Simulation summary

| Crystal | Space group | Method | Remark | Formation energy [eV/atom] |
|---|---|---|---|---|
| BaF4Mg | Cmcm, #63 | vdW-DF2 | - | -4.19 |
| BaCaLa2S5 | I4/mcm, #140 | PBEsol | - | -2.07 |
| STe2Zn3 | P3m1, #156 | HSE06 | - | -0.66 |
| Ag2Cu2Pt3 | I4mm, #107 | TPSS | doubtful: it includes the strain energy of another functional's geometry | -0.03 |